DFT results

Calculations on MgSiSb2(010) (Pna21) (film thickness 4.5 Å) with DFT-PBE yield an E_vac − E_CBM of 4.15 eV.
With HSE06@PBE, we obtain for ordered BiSbS1.5Te1.5 (Cm) a calculated largest E_g near the Fermi energy of 0.584 eV and a calculated E_LUMO − E_HOMO of 0.584 eV.
Calculations on ScTaO4 (C2/m) with DFT-PBE yield an effective mass of electrons of 0.96 m_e.
Calculations on a 2D sheet of ordered GaTe0.5Se0.5 (P63mc) (layer count 2) with DFT (LDA) (remark: doubtful) yield an E_vac − E_CBM of 4.87 eV.
Calculations on BiSbSeTe2 (P2/m) with r2SCAN+D3(BJ) yield a calculated E_g of 0.37 eV.
Calculations on a Ge-on-Sn substitution (site 1 of 2) in Ni2CuSn (Amm2) (site fraction 1/8) with DFT (LDA) yield a density of states within about 0.4 eV of the Fermi energy of 0.622 states/eV per atom.
With DFT-PBE, we obtain for NiCuAl(11-20) (P3m1) (film thickness 8.0 Å) (remark: doubtful: it includes the strain energy of another functional's geometry) a specific surface energy of 1.56 J m-2.
Calculations on the (100) surface of PtCu (C2/m) (6.6 Å film) with DFT-r2SCAN yield a vacuum work function of 4.64 eV.